Simulation summary

| Compound | Case | Method | Minimum N-Cu distance [angstrom] | net atomic charge of the N solute from Bader analysis [e] | GB expansion along the plane normal, referenced to the clean GB [angstrom] |
|---|---|---|---|---|---|
| N at the Σ9 (221)[1-10] symmetric tilt boundary in face-centred cubic Cu | interstitial site, solute coverage 1.3 atoms/nm² | DFT (r2SCAN) | 1.98 | -1.20 | 0.05 |